Computed values

Task: estimate the r2SCAN+rVV10 with HSE06 band edges result for a chalcopyrite AgAlTe2 (110)/SiC (110) [F-43m] heterostructure.
Answer: valence band offset of the film with respect to the substrate 0.848 eV and conduction band offset of the film with respect to the substrate 0.586 eV

Q: What does r2SCAN+rVV10 give for ML WSSe (S side down) on a VTe2 electrode?
A: The Wad (unrelaxed) is 0.286 J/m2, the out-of-plane spacing between the 2D layer and the electrode is 3.54 Å, the contact work function is 4.83 eV and the vacuum level (VL) shift due to the added sheet is -0.648 eV.

Q: What does r2SCAN+rVV10 with HSE06 band edges give for an orthorhombic Sr2Nb2O7 (010)/cubic PtP2 (100) heterostructure, lattice match 2?
A: The valence band offset of the film with respect to the substrate is -2.71 eV and the conduction band offset of the film with respect to the substrate is -0.412 eV.

Q: What does r2SCAN+rVV10 give for rhombohedral CdCN2 (01-12) with a cubic VN (100) overlayer?
A: The shortest nearest-neighbour distance across the interface is 2.22 Å and the interfacial dipole is 0.0466 eV.